[DD-RSH-CAM with spin-orbit coupling] K2O3Zr [Pnma]: theoretical band gap = 7.3 eV
[DFT-HSE06] Br8Ga2Ge [C2/m]: theoretical band gap = 3.5 eV